DFT results

With HSE06 with spin-orbit coupling, we obtain for PbZrO4 (I41/a) a calculated energy gap of 3.00 eV.

Calculations on MgGa2SnN4 (Pmn21) with HSE yield a calculated energy gap of 2.60 eV.

Calculations on Ga2Al4O8(O2) (Pnnm) with HSE yield a calculated energy gap of 5.67 eV.

With HSE, we obtain for Ra3Co2O7 (P2/c) a calculated energy gap of 1.35 eV.

Calculations on CsZnF4 (C2/c) with r²SCAN yield a calculated energy gap of 0.70 eV.

With HSE06+D3, we obtain for Cu2CdSiS4 (Pmn21) a calculated energy gap of 2.49 eV. When it is measured, the band gap is 2.45 eV (wurtz-stannite, 300 K, indirect).

With an optimally tuned hybrid with spin-orbit coupling, we obtain for Ba2CdAs2 (Cmc21) a calculated energy gap of 1.13 eV.

With HSE, we obtain for Tb3GaTe2 (C2/m) (remark: 4f levels left out) a calculated energy gap of 0.00 eV.